First-principles data

crystal & symmetry & system & functional & remark & result \\
\hline
BN & No. 216 & Be–Be defect pair (Be$_{\mathrm{B}}$–Be$_{\mathrm{B}}$), charge -1, spin 1/2, about C2v symmetry, nucleus: B with 4 N at 1.55 to 1.58 Å, 3.96 Å from the atom with the most spin, mean of 2 alike & r²SCAN on HSE06 geometries & in a test radical the isotropic part was over 25% off the all-electron value & isotropic ¹¹B hyperfine coupling a -2.65 MHz; axial ¹¹B hyperfine coupling b (A∥ = a + 2b) 1.43 MHz \\
rock-salt MgO & - & H–B defect pair (H$_{\mathrm{i}}$–B$_{\mathrm{Mg}}$), charge +1, spin 1/2, about Cs symmetry, nucleus: B with 3 O at 1.47 to 1.51 Å, 1 H at 1.56 Å and 3 Mg at 2.49 to 2.52 Å, part of the defect and with the most spin & PBEsol on HSE06 geometries & this charge is never the stable one & isotropic ¹¹B hyperfine coupling a 320 MHz; axial ¹¹B hyperfine coupling b (A∥ = a + 2b) 29.5 MHz; quadrupole coupling eQVzz/h of ¹¹B -0.63 MHz; net spin on the atom (in its Voronoi cell) 0.314 electrons \\
wurtzite GaN & No. 186 & Cd–B defect pair (Cd$_{\mathrm{Ga}}$–B$_{\mathrm{Ga}}$), charge 0, spin 1/2, about C1 symmetry, nucleus: B with 4 N at 1.61 to 1.67 Å, part of the defect, 1.61 Å from the atom with the most spin & PBEsol on HSE06 geometries & - & isotropic ¹¹B hyperfine coupling a -10.2 MHz; axial ¹¹B hyperfine coupling b (A∥ = a + 2b) 0.98 MHz; net spin on the atom (in its Voronoi cell) -0.003 electrons \\
zinc-blende SiC & - & vacancy–B defect pair (V$_{\mathrm{Si}}$–B$_{\mathrm{Si}}$), 3C polytype, charge -1, spin 1, about Cs symmetry, nucleus: B with 4 C at 1.66 to 1.79 Å, part of the defect, 4.96 Å from the atom with the most spin & HSE06 hybrid DFT & the ground state is unsure; may be spin-contaminated; in a test radical the isotropic part was over 25% off the all-electron value & isotropic ¹¹B hyperfine coupling a 7.22 MHz; axial ¹¹B hyperfine coupling b (A∥ = a + 2b) -0.65 MHz \\
wurtzite AlN & No. 186 & O–B defect pair (O$_{\mathrm{N}}$–B$_{\mathrm{Al}}$), charge 0, spin 1/2, about Cs symmetry, nucleus: B with 3 N at 1.59 to 1.60 Å and 1 Al at 2.46 Å, part of the defect and with the most spin & HSE06 hybrid DFT & in a test radical the isotropic part was over 25% off the all-electron value & isotropic ¹¹B hyperfine coupling a 111 MHz; axial ¹¹B hyperfine coupling b (A∥ = a + 2b) 33.8 MHz \\